| crystal | space group | theory | result |
|---|---|---|---|
| LuInTe2 | No. 160 | HSE06 | computed bandgap energy 0.47 eV |
| Na2Li2CaP2 | R-3m | r²SCAN | κ_l,avg (300 K) 2.014 W/(m K); basal-plane (⊥ c) lattice thermal conductivity at T = 300 K 2.183 W/(m K); lattice contribution to the c-axis thermal conductivity at 300 K 1.675 W/(m K); orientation-averaged phonon thermal conductivity at 300 K for isotopically pure material 2.021 W/(m K) |